Computed values

Within rev-vdW-DF2, monoclinic PtPdSe4 [P21/c, no. 14] (+1% biaxial strain in the (001) plane) is found to have a maximum first-shell bond length around selenium of 2.476 angstrom and a strain perpendicular to the (001) plane of -0.384 %.
Within r2SCAN, orthorhombic ordered InSe0.5S0.5 [Pmn21, no. 31] (+1.6% biaxial strain in the (001) plane) is found to have a maximum first-shell bond length around selenium of 2.676 angstrom and a strain perpendicular to the (001) plane of -0.479 %.
Within PBE+D3(BJ), orthorhombic Cu2WS2Se2 [Fmm2, no. 42] (at 4 GPa) is found to have a maximum first-shell bond length around selenium of 2.399 angstrom and a volume strain εV of -9.543 %.
monoclinic SnSSe [P2/m, no. 10] (+2% uniaxial strain along [001]) was studied in PBE+D3(BJ), where its maximum first-shell bond length around selenium equals 2.729 angstrom and its mean transverse strain ε_trans equals -0.631 %.
Li2PbHfSe4 [Pmm2] (at 2 GPa) was studied in PBEsol, where its maximum first-shell bond length around selenium equals 2.836 angstrom and its volume strain εV equals -5.080 %.
monoclinic ZrPtSe4 [P2/m, no. 10] (at 3 GPa) was studied in PBE+D3(BJ), where its maximum first-shell bond length around selenium equals 2.670 angstrom and its volume strain εV equals -6.244 %.
In3GaSe4 [Pm] (-3.6% uniaxial strain along [100]) was studied in PBE+D3(BJ), where its maximum first-shell bond length around selenium equals 2.654 angstrom and its mean transverse strain ε_trans equals 0.992 %.
Within r2SCAN, GeSc2SeTe3 [Imm2] (at 1 GPa) is found to have a maximum first-shell bond length around selenium of 2.890 angstrom and a volume strain εV of -2.262 %.